formula	system	theory	remark	log10 of the uptake rate on NH-covered TiN over that on SiO2 (150 °C)	log10 of the uptake rate on NH-covered TiN over that on SiO2 (250 °C)	log10 of the uptake rate on NH-covered TiN over that on SiO2 (350 °C)
TiN(111), with a full layer of NH in the places of the next N versus amorphous SiO2 with 4.1 OH per nm²	initial uptake of HfCl4 with no inhibitor, precursor at 10 Pa	transition-state theory on optB88-vdW//r2SCAN+rVV10 (no better than guessing on published processes)	r2SCAN+rVV10 missed its lab check on sticking probabilities; first steps on ideal surfaces, not a film's selectivity; one patch of a glass that a learned potential made; the slab has a lower form; this approach missed its lab check on selectivity	0.0	0.0	0.1